r2SCAN+rVV10 shifted to the HSE06 gap predicts that C₇H₇ClN₂O₃ in C2/c has a RI at 589 nm (vibration direction 42° from a) of 1.68, a RI at 589 nm (along b) of 1.76 and a n(589 nm) at 22° from c of 2.13.
r2SCAN shifted to the HSE06 gap predicts that KCaVO4 in Cmcm has a refractive index for 589 nm light polarised parallel to the a-axis of 1.85, a RI at 589 nm (along b) of 1.91 and a refractive index nc at 589 nm of 1.87.
r2SCAN shifted to the HSE06 gap with spin–orbit coupling gives Tl₂Li₃Br₅ in C2/m a n(589 nm) at 3° from c of 2.06, a RI at 589 nm (along b) of 2.07 and a n(589 nm) nearly ⊥ bc of 2.11.
r2SCAN shifted to the HSE06 gap gives Rb₂UO₂Cl₄·2H₂O in P1̄ a refractive index for 589 nm light polarised parallel to the a-axis of 1.64, a principal refractive index at 589 nm (49° from b) of 1.65 and a n(589 nm) at 36° from c of 1.67.
r2SCAN+rVV10 shifted to the HSE06 gap gives ZrGeTe₃Se in Cmc2₁ a refractive index for 589 nm light polarised parallel to the a-axis of 3.85, a RI at 589 nm (along b) of 3.74 and a refractive index nc at 589 nm of 4.74.
r2SCAN shifted to the HSE06 gap predicts that vuagnatite (CaAlSiO₅H) has a refractive index for 589 nm light polarised parallel to the a-axis of 1.70, a RI at 589 nm (along b) of 1.71 and a refractive index nc at 589 nm of 1.71.
r2SCAN shifted to the HSE06 gap gives Sn₂Ca₃O₇ in Cmcm a refractive index for 589 nm light polarised parallel to the a-axis of 1.92, a RI at 589 nm (along b) of 1.92 and a refractive index nc at 589 nm of 1.89.
r2SCAN+rVV10 shifted to the HSE06 gap predicts that Cs3La2SmS6 in C2/m has a refractive index along c* at a wavelength of 589 nm of 2.19, a RI at 589 nm (along b) of 2.28 and a refractive index for 589 nm light polarised parallel to the a-axis of 2.28.
r2SCAN shifted to the HSE06 gap gives PuRaF₆ in R3̄m a n(E ⊥ c) at 589 nm of 1.37 and a refractive index nc at 589 nm of 1.38.
r2SCAN shifted to the HSE06 gap gives YScNpO6 in P-31c a n(E ⊥ c) at 589 nm of 2.16 and a refractive index nc at 589 nm of 1.99.
r2SCAN shifted to the HSE06 gap with spin–orbit coupling gives antimony monohydride in C2/m a refractive index along c* at a wavelength of 589 nm of 2.42, a RI at 589 nm (along b) of 4.02 and a refractive index for 589 nm light polarised parallel to the a-axis of 4.05.
r2SCAN+rVV10 shifted to the HSE06 gap gives TiTl₂I₄Br₂ in C2/m a RI at 589 nm (vibration direction 9° from a) of 3.09, a 589 nm index of refraction with vibration direction nearly normal to (001) of 3.40 and a RI at 589 nm (along b) of 3.42.
r2SCAN shifted to the HSE06 gap gives Ca₃ZnSe₄O₁₂ in I4₁/a a n(E ⊥ c) at 589 nm of 1.77 and a refractive index nc at 589 nm of 1.76.
r2SCAN+U shifted to the HSE06 gap gives Al₄NiMgO₈ in R3m a n(E ⊥ c) at 589 nm of 1.75 and a refractive index nc at 589 nm of 1.77.
r2SCAN shifted to the HSE06 gap gives Nb₂BaCs₂O₇ in C2/m a n(589 nm) nearly ⊥ bc of 2.06, a RI at 589 nm (along b) of 2.10 and a n(589 nm) at 8° from c of 2.16.
r2SCAN shifted to the HSE06 gap predicts that ZrAg₂TeO₆ in R3̄ has a n(E ⊥ c) at 589 nm of 2.15 and a refractive index nc at 589 nm of 2.13.
r2SCAN+rVV10 shifted to the HSE06 gap predicts that PbSiH₂F₈ in C2/m has a RI at 589 nm (along b) of 1.51, a n(589 nm) nearly ⊥ bc of 1.51 and a n(589 nm) at 5° from c of 1.58.
r2SCAN+rVV10 shifted to the HSE06 gap gives Fr₄PoS in P4/mmm a n(E ⊥ c) at 589 nm of 2.21 and a refractive index nc at 589 nm of 2.24.
r2SCAN+rVV10 shifted to the HSE06 gap predicts that KGe₃AsP₂ in Pmc2₁ has a refractive index for 589 nm light polarised parallel to the a-axis of 3.57, a RI at 589 nm (along b) of 3.16 and a refractive index nc at 589 nm of 3.68.
r2SCAN+rVV10 shifted to the HSE06 gap predicts that Bi₂AsS₂ in C2/m has a RI at 589 nm (vibration direction 6° from a) of 4.03, a 589 nm index of refraction with vibration direction nearly normal to (001) of 4.24 and a RI at 589 nm (along b) of 4.76.
r2SCAN shifted to the HSE06 gap with spin–orbit coupling predicts that Zr2Ni2InBi in I-42d has a n(E ⊥ c) at 589 nm of 4.59 and a refractive index nc at 589 nm of 4.64.
r2SCAN shifted to the HSE06 gap gives AlKP in C2/m a refractive index along c* at a wavelength of 589 nm of 2.79, a RI at 589 nm (along b) of 3.00 and a refractive index for 589 nm light polarised parallel to the a-axis of 3.38.
r2SCAN shifted to the HSE06 gap predicts that Ti₂CrNa₂S₆ in C2/m has a RI at 589 nm (along b) of 2.58, a 589 nm index of refraction with vibration direction nearly normal to (001) of 2.50 and a RI at 589 nm (vibration direction 5° from a) of 3.27.
r2SCAN+rVV10 shifted to the HSE06 gap gives Ra2ZnSb2 in Ibam a refractive index for 589 nm light polarised parallel to the a-axis of 4.22, a RI at 589 nm (along b) of 3.96 and a refractive index nc at 589 nm of 3.81.
r2SCAN shifted to the HSE06 gap with spin–orbit coupling gives BiYTl₂S₄ in P2/m a RI at 589 nm (along b) of 3.70, a n(589 nm) nearly ⊥ bc of 3.79 and a n(589 nm) at 8° from c of 3.91.
r2SCAN+rVV10 shifted to the HSE06 gap predicts that TlLiHPO₃ in C2 has a RI at 589 nm (along b) of 1.88, a RI at 589 nm (vibration direction 12° from a) of 1.90 and a n(589 nm) at 12° from c of 1.92.
r2SCAN+U shifted to the HSE06 gap predicts that KMnF₄·H₂O in C2/c has a 589 nm index of refraction with vibration direction nearly normal to (001) of 1.47, a RI at 589 nm (vibration direction 8° from a) of 1.51 and a RI at 589 nm (along b) of 1.54.
In the lab, TiO2 (Pbca) shows a refractive index of 2.58 (brookite, single crystal, at 589 nm, natural mineral) and a refractive index of 2.7 (brookite). r2SCAN shifted to the HSE06 gap gives brookite titania in Pbca a refractive index for 589 nm light polarised parallel to the a-axis of 2.43, a RI at 589 nm (along b) of 2.53 and a refractive index nc at 589 nm of 2.43.
r2SCAN shifted to the HSE06 gap gives Mo₃ThCs₂O₁₂ in Pnnm a refractive index for 589 nm light polarised parallel to the a-axis of 1.90, a RI at 589 nm (along b) of 1.91 and a refractive index nc at 589 nm of 1.91.
r2SCAN shifted to the HSE06 gap gives Ag3RhF6 in C2/m a RI at 589 nm (along b) of 1.89, a n(589 nm) nearly ⊥ bc of 1.90 and a n(589 nm) at 7° from c of 1.95.
r2SCAN+U shifted to the HSE06 gap predicts that LaU2O7 in P21/m has a refractive index along c* at a wavelength of 589 nm of 2.47, a refractive index for 589 nm light polarised parallel to the a-axis of 2.67 and a RI at 589 nm (along b) of 2.73.
r2SCAN shifted to the HSE06 gap with spin–orbit coupling predicts that SnPtTe in Pca2₁ has a refractive index for 589 nm light polarised parallel to the a-axis of 5.38, a RI at 589 nm (along b) of 5.56 and a refractive index nc at 589 nm of 5.29.